Calculations on PdAu2InBi [P3m1, trigonal] with LDA (remark: doubtful: it includes the strain energy of another functional's geometry) yield a formation energy from the elements of 0.0 eV/atom. With HSE06, we obtain for BaAl2Ga2O7 [P63/m] (at 4.5 GPa) a calculated minimum direct band gap of 6.027 eV and a harmonic average of the effective mass of holes over crystal directions of 2.122 m₀. With PET-OMAD-S (machine-learned potential), we obtain for PbHgSeTe [P3m1, trigonal] (remark: without LO-TO splitting) an ω_max(Γ) of 144 cm^-1. With HSE06, we obtain for Ta4Ni [I4/m, tetragonal] an average volume per atom of 17 Å³ per atom. With r²SCAN, we obtain for Cu3Ni3Cd2 [Pmmm] an average volume per atom of 13 Å³ per atom. With r²SCAN, we obtain for Ca2SiSe4 [P21/m, monoclinic] an average volume per atom of 26 Å³ per atom. Calculations on Mg2Hg2ZnTe5 [I-4m2, tetragonal] (+1% biaxial strain in the (001) plane) with OFR2 yield a harmonic average of the effective mass of holes over crystal directions of 0.232 m₀, an elastic strain energy of 1.030 meV/atom and a mean biaxial stress (tension positive) of 0.392 GPa. Calculations on GaAl4PAs4 [Imm2] with r²SCAN yield a unit-cell edge length a of 3.983 angstrom, a unit cell dimension b of 19.92 angstrom, a unit cell dimension c of 5.631 angstrom, a volumetric mass density of 3.778 g cm⁻³ and a mean nearest-neighbour distance of 2.421 angstrom.